DFT results

## trigonal OZr2 [P-3m1, trigonal]
HSE06 results
density of states within about 0.2 eV of the Fermi level: 0.235 states/eV per atom
mean Fermi velocity: 6.942 10⁵ m/s

## monoclinic Cd2CsKPo2S [Cm, monoclinic]
r²SCAN+rVV10 results
theoretical smallest direct gap: 1.437 eV

## hexagonal B2CaCo3 [P6/mmm, hexagonal]
r2SCAN results
density of states within about 0.2 eV of the Fermi level: 0.280 states/eV per atom
Drude plasma energy (mean over directions): 3.343 eV
Drude plasma energy (in the basal plane): 3.059 eV
Drude plasma energy (along c): 3.849 eV
resistivity times mean free path, ρλ (mean over directions): 19.62 10⁻¹⁶ Ω m²
resistivity times mean free path, ρλ (in the basal plane): 22.91 10⁻¹⁶ Ω m²

## tetragonal Ag2PbTe4Zn [I-42m, tetragonal], at 4 GPa
r2SCAN results
theoretical band gap: 0.00 eV